Li2MnSn2Ta4S9 in R3m
functional: r2SCAN+rVV10
crystal density: 6.66 g/cm3
formation energy with respect to competing phases: 39 meV atom⁻¹
atomisation energy per atom: 5.33 eV/atom
density of states at the Fermi level: 0.18 per eV per atom

Al2 C1 O5 in Pbam
functional: r2SCAN+rVV10
crystal density: 3.33 g/cm3
formation energy with respect to competing phases: 158 meV atom⁻¹
atomisation energy per atom: 6.15 eV/atom

Ga2 Hf1 N5 Ta1 in Pna2_1
functional: r2SCAN
crystal density: 9.10 g/cm3
formation energy with respect to competing phases: 155 meV atom⁻¹
atomisation energy per atom: 5.88 eV/atom

Cs2 Ga1 O4 Tl1 in I-4
functional: r2SCAN+rVV10
crystal density: 6.46 g/cm3
formation energy with respect to competing phases: 17 meV atom⁻¹
atomisation energy per atom: 3.87 eV/atom

Cr1 Mo2 V1 in Fm-3m
functional: r2SCAN
crystal density: 8.81 g/cm3
formation energy with respect to competing phases: 112 meV atom⁻¹
atomisation energy per atom: 4.84 eV/atom
density of states at the Fermi level: 0.55 per eV per atom

O5 V2 in Cm
functional: r2SCAN+rVV10
crystal density: 3.43 g/cm3
formation energy with respect to competing phases: 42 meV atom⁻¹
atomisation energy per atom: 5.88 eV/atom
lab value: O5 V2 (orthorhombic, Pmmn): density = 3.36 g/cm³, cohesive energy = 3802 kJ/mol (atomization energy at 0 K)

As1 B4 C4 Fe2 P1 Sr3 in Aea2
functional: PBEsol
crystal density: 4.76 g/cm3
formation energy with respect to competing phases: 85 meV atom⁻¹
density of states at the Fermi level: 0.16 per eV per atom

C4 Cr1 Fe1 Sc2 in P-6m2
functional: r2SCAN
crystal density: 4.89 g/cm3
formation energy with respect to competing phases: 49 meV atom⁻¹
atomisation energy per atom: 6.16 eV/atom
density of states at the Fermi level: 0.35 per eV per atom

CuMgOF2 in P1
functional: r2SCAN
crystal density: 4.38 g/cm3
formation energy with respect to competing phases: 52 meV atom⁻¹
atomisation energy per atom: 4.60 eV/atom
density of states at the Fermi level: 0.02 per eV per atom

Au2 Bi1 Si3 in Cmcm
functional: r2SCAN
crystal density: 8.66 g/cm3
formation energy with respect to competing phases: 76 meV atom⁻¹
atomisation energy per atom: 3.79 eV/atom
density of states at the Fermi level: 0.22 per eV per atom

Al3 N4 Y1 in Cmc2_1
functional: r2SCAN
crystal density: 4.08 g/cm3
formation energy with respect to competing phases: 54 meV atom⁻¹
atomisation energy per atom: 5.92 eV/atom

AlMo7O12 in R-3
functional: r2SCAN+U
crystal density: 6.41 g/cm3
formation energy with respect to competing phases: 20 meV atom⁻¹

O4 Se2 Te1 Zn3 in P1
functional: r2SCAN+rVV10
crystal density: 5.36 g/cm3
formation energy with respect to competing phases: 65 meV atom⁻¹
atomisation energy per atom: 3.56 eV/atom

In2 Mo1 Ru1 Se6 in P-1, ISPIN = 1
functional: r2SCAN+rVV10
crystal density: 6.13 g/cm3
atomisation energy per atom: 4.00 eV/atom
density of states at the Fermi level: 0.068 per eV per atom

Ni1 Pd6 Sr2 in R-3m
functional: r2SCAN
crystal density: 8.59 g/cm3
formation energy with respect to competing phases: 105 meV atom⁻¹
atomisation energy per atom: 4.02 eV/atom
density of states at the Fermi level: 0.45 per eV per atom

Co1 F4 Se2 Y2 in P6_3/mmc
functional: r2SCAN+rVV10
crystal density: 5.52 g/cm3
atomisation energy per atom: 5.49 eV/atom

Cr1 Fe1 N4 Sc1 Y1 in Cmmm
functional: r2SCAN
crystal density: 5.73 g/cm3
formation energy with respect to competing phases: 52 meV atom⁻¹
density of states at the Fermi level: 0.07 per eV per atom

ZnScO2 in P3m1
functional: r2SCAN
crystal density: 4.72 g/cm3
formation energy with respect to competing phases: 110 meV atom⁻¹
atomisation energy per atom: 5.51 eV/atom
density of states at the Fermi level: 0.05 per eV per atom

Ca2 Cu1 In1 in P-3m1
functional: r2SCAN
crystal density: 4.25 g/cm3
formation energy with respect to competing phases: 58 meV atom⁻¹
atomisation energy per atom: 2.93 eV/atom
density of states at the Fermi level: 0.64 per eV per atom

Ni4 Pd1 in R-3m
functional: r2SCAN+rVV10
crystal density: 9.88 g/cm3
formation energy with respect to competing phases: 79 meV atom⁻¹
atomisation energy per atom: 4.74 eV/atom
density of states at the Fermi level: 1.16 per eV per atom

C1 Fe1 O4 Tl1 in P-62m
functional: r2SCAN+U
crystal density: 6.11 g/cm3
formation energy with respect to competing phases: 117 meV atom⁻¹

As2 Sb4 Te3 in C2/m
functional: r2SCAN+rVV10
crystal density: 6.45 g/cm3
formation energy with respect to competing phases: 64 meV atom⁻¹
atomisation energy per atom: 2.77 eV/atom
density of states at the Fermi level: 0.28 per eV per atom

Ag2 Cu1 O4 P1 in P-1
functional: r2SCAN+rVV10
crystal density: 6.23 g/cm3
formation energy with respect to competing phases: 63 meV atom⁻¹
atomisation energy per atom: 4.46 eV/atom

Na4Mg4Pb3 in Pmmm
functional: r2SCAN
crystal density: 4.41 g/cm3
formation energy with respect to competing phases: 76 meV atom⁻¹
atomisation energy per atom: 1.94 eV/atom
density of states at the Fermi level: 0.19 per eV per atom

Al1 Cr4 in R-3m
functional: r2SCAN
crystal density: 5.91 g/cm3
formation energy with respect to competing phases: -21 meV atom⁻¹
atomisation energy per atom: 3.62 eV/atom

F6 In1 Si1 Tl1 in Cmme
functional: r2SCAN+rVV10
crystal density: 5.34 g/cm3
formation energy with respect to competing phases: 26 meV atom⁻¹
atomisation energy per atom: 4.47 eV/atom

ScNbVMn3 in P63mc
functional: r2SCAN
crystal density: 6.42 g/cm3
formation energy with respect to competing phases: 82 meV atom⁻¹
atomisation energy per atom: 4.20 eV/atom
density of states at the Fermi level: 0.74 per eV per atom

ZnInAlAs2Te in Cm
functional: r2SCAN+rVV10
crystal density: 5.13 g/cm3
formation energy with respect to competing phases: 30 meV atom⁻¹
atomisation energy per atom: 3.25 eV/atom

Fe2 Ga1 Ge1 Y1 in I4mm
functional: revTPSS
crystal density: 7.20 g/cm3
density of states at the Fermi level: 0.28 per eV per atom

Fe1 O6 Si2 Sr1 in Ama2
functional: r2SCAN+U
crystal density: 3.42 g/cm3
formation energy with respect to competing phases: 31 meV atom⁻¹

Au1 Cl1 Te2 in Cmcm
functional: r2SCAN+rVV10
crystal density: 7.59 g/cm3
formation energy with respect to competing phases: -45 meV atom⁻¹
atomisation energy per atom: 2.88 eV/atom
density of states at the Fermi level: 0.06 per eV per atom

B1 Fe1 Se3 in R-3
functional: r2SCAN+rVV10
crystal density: 5.53 g/cm3
formation energy with respect to competing phases: 65 meV atom⁻¹
atomisation energy per atom: 4.10 eV/atom